Calculated properties

Crystal; Space group; Case; Method; Remark; Result
α-quartz GeO2; P3121; Hf on Ge's site next to interstitial H, charge +1, C1 symmetry, local vibrational mode: the highest of 3, mainly a stretch of O-H; DFT-r2SCAN; -; "KE(defect H)/KE(mode) 0.93; normalized kinetic energy distribution (KED) weight in the mode for a neighboring O atom 1.01 Å away from the defect's H 0.07; angle of the mode eigenvector to the crystallographic c axis at the defect's hydrogen atom 30 deg"
hexagonal La2O3; P-3m1; Hf on La's site next to interstitial H, charge 0, at a 4-fold site of O, Cs symmetry, local vibrational mode: the 5th highest of 5, mostly of atoms other than the defect's H; DFT-r2SCAN; may lie within the host's longitudinal optical band; normalized kinetic energy distribution (KED) weight in the mode for a neighboring O atom 2.74 Å away from the defect's H 0.03
wurtzite GaN; No. 186; Li interstitial defect neighboring a Fe atom occupying a Ga lattice site, charge 0, Cs symmetry, local vibrational mode: the highest of 6; DFT-r2SCAN; -; "KE(defect Li)/KE(mode) 0.43; KE(N)/KE(mode) for N at 1.88 Å from defect Li (higher ratio of 2 such atoms) 0.23; fraction of the mode's kinetic energy on an N atom 1.88 Å from the defect's Li (smaller fraction of 2 such atoms) 0.22; angle of the mode eigenvector to the crystallographic c axis at the defect's lithium atom 90 deg"
cubic Y2O3; Ia-3; N on O's site next to Si on Y's site, charge 0, C1 symmetry, local vibrational mode: the highest of 4, mainly a stretch of Si-N; DFT-r2SCAN; -; "KE(defect N)/KE(mode) 0.63; KE(defect Si)/KE(mode) 0.31; angle of the mode eigenvector to a ⟨111⟩ axis at the defect's nitrogen atom 5 deg"
cubic InP; No. 216; P-on-In antisite neighboring a Mg atom occupying an In lattice site, charge 0, C1 symmetry, local vibrational mode: the 8th highest of 12 found about its light atoms, in a phonon gap; DFT-r2SCAN; further local modes may be missing; "KE(defect Mg)/KE(mode) 0.23; KE(defect P)/KE(mode) 0.11; fraction of the mode's kinetic energy on a P atom 2.51 Å from the defect's Mg atom 0.07; fraction of the mode's kinetic energy on a P atom 2.55 Å from the defect's Mg atom 0.05; fraction of the mode's kinetic energy on one P atom 2.30 Å from the defect P atom 0.05; fraction of the mode's kinetic energy on a nearby In atom 0.05"
zinc-blende CdTe; F-43m; In on Cd's site next to interstitial H, charge 0, C3v symmetry, local vibrational mode: the 3rd highest of 3, mostly of atoms other than the defect's H, 2-fold degenerate; DFT-r2SCAN; may lie within the host's longitudinal optical band; "normalized kinetic energy distribution (KED) weight in the mode for a neighboring In atom 1.78 Å away from the defect's H 0.45; fraction of the mode's kinetic energy on a nearby Te atom (largest contribution among 3 such atoms) 0.13; fraction of the mode's kinetic energy on a nearby Te atom (2nd largest contribution among 3 such atoms) 0.12; fraction of the mode's kinetic energy on a nearby Te atom (3rd largest contribution among 3 such atoms) 0.12"
4H-SiC; -; O interstitial defect neighboring a P atom occupying a Si lattice site, 4H polytype, charge -1, Cs symmetry, local vibrational mode: the 2nd highest of 5, mostly of atoms other than the defect's O and P, in a phonon gap; DFT-r2SCAN; -; "fraction of the mode's kinetic energy on a nearby C atom (3rd largest contribution among 3 such atoms) 0.05; fraction of the mode's kinetic energy on a C atom 1.89 Å from the defect's P atom 0.04; mode KE fraction on one Si at 1.80 Å from defect O (lower of 2 values) 0.03; KE(defect P)/KE(mode) 0.02"
monoclinic ZrO2; -; interstitial O neighboring a Si atom occupying a Zr lattice site, charge -2, at a 3-fold site of O, C1 symmetry, local vibrational mode: the highest of 3, mainly a stretch of O-Si; DFT-r2SCAN; -; "normalized kinetic energy distribution (KED) weight in the mode for a neighboring O atom 1.63 Å away from the defect's Si 0.65; KE(defect Si)/KE(mode) 0.18; normalized kinetic energy distribution (KED) weight in the mode for a neighboring O atom 1.67 Å away from the defect's Si 0.13"
B1 MgO; -; vacancy on the O sublattice neighboring a B atom occupying a Mg lattice site, charge 0, Cs symmetry, local vibrational mode: the 2nd highest of 2, an asymmetric O-B-O stretch; DFT-r2SCAN; may lie within the host's longitudinal optical band; "KE(defect B)/KE(mode) 0.45; KE(O)/KE(mode) for O at 1.52 Å from defect B (higher ratio of 2 such atoms) 0.13; fraction of the mode's kinetic energy on an O atom 1.52 Å from the defect's B (smaller fraction of 2 such atoms) 0.10; fraction of the mode's kinetic energy on a Mg atom 2.51 Å from the defect's B atom 0.03; angle of the mode eigenvector to a ⟨110⟩ axis at the defect's boron atom 5 deg"
molybdenite (MoS2); No. 194; Se atom occupying a S lattice site neighboring a N atom occupying a S lattice site, 2H polytype, at the measured lattice, charge 0, C1 symmetry, local vibrational mode: the highest of 4; DFT-r2SCAN; -; "KE(defect N)/KE(mode) 0.87; fraction of the mode's kinetic energy on a Mo atom 2.00 Å from the defect's N atom (larger fraction of 2 such atoms) 0.03; mode KE fraction on one Mo at 2.00 Å from defect N (lower of 2 values) 0.03; fraction of the mode's kinetic energy on a Mo atom 2.01 Å from the defect's N atom 0.02; angle of the mode eigenvector to the crystallographic c axis at the defect's nitrogen atom 4 deg"